DFT-r2SCAN run on MnFeB2 (Pmn21) finished: permittivity at 633 nm (ε1) = -1.7, permittivity at 633 nm (ε2) = 23
DFT-r2SCAN run on orthorhombic ZnTi₂N (Cmcm) finished: mean Bader basin volume (Ti) = 10.4 Å³, mean Bader basin volume (Zn) = 18.3 Å³, mean Bader basin volume (N) = 11.2 Å³
DFT-r2SCAN run on tetragonal Bi₂Sc₂Na₂O (I4/mmm) finished: electrons per atom (filled shells, O 2p) = 5.0, band centre from the Fermi level (filled shells, O 2p) = -5.02 eV
DFT-r2SCAN run on cubic AuPd₄La (F4̄3m) finished: electrons per atom (filled shells, La 5d) = 2.1, band centre from the Fermi level (filled shells, La 5d) = -2.46 eV, electrons per atom (filled shells, La 4f) = 0.2, band centre from the Fermi level (filled shells, La 4f) = -2.15 eV, electrons per atom (filled shells, Pd 4d) = 9.3, band centre from the Fermi level (filled shells, Pd 4d) = -2.46 eV
DFT-r2SCAN run on CoRuP4 (P2/m) finished: electrons per atom (filled shells, Co 3d) = 7.9, band centre from the Fermi level (filled shells, Co 3d) = -2.48 eV, electrons per atom (filled shells, Ru 4d) = 7.3, band centre from the Fermi level (filled shells, Ru 4d) = -3.36 eV, electrons per atom (filled shells, P 3p) = 3.4, band centre from the Fermi level (filled shells, P 3p) = -4.44 eV
DFT-r2SCAN run on B2 NiSi finished: mean Bader charge (Ni) = -0.34 e, mean Bader charge (Si) = 0.34 e
DFT-r2SCAN run on orthorhombic BiAu₅Ca₆ (Cmmm) finished: states at Fermi level with spin-orbit coupling = 0.38 per eV per atom
DFT-r2SCAN run on tetragonal AgIrSr₂N (P4/mmm) finished: field gradient Vzz (Sr) = -9.26 ×10²¹ V/m², field gradient's asymmetry (Sr) = 0.26, quadrupole coupling size (Sr) = 68.3 MHz, highest NQR line (Sr) = 11.3 MHz, field gradient Vzz (Ag) = -4.01 ×10²¹ V/m², field gradient's asymmetry (Ag) = 0.00